Computed values

compound	space group	system	method	remark	result
PbCdSeTe	R3m	-	DFT-LDA	-	V/N 26.9 Å^3/atom
BaCdBiF	P4/nmm	-	DFT (PBE)	doubtful: the gap is so narrow that the bands may be inverted	hole conductivity effective mass (directional harmonic mean) 0.210 mₑ
Nb2CN	P-6m2	1 + 1 superlattice	DFT (PBE)	-	density of electronic states g(E) within roughly 0.4 eV on either side of the Fermi level 0.504 states/eV per atom
AlAsS2Se2	P-4	-	PET-MAD-S 1.6+D3(BJ) (machine-learned potential)	-	enthalpy of formation -0.49 eV per atom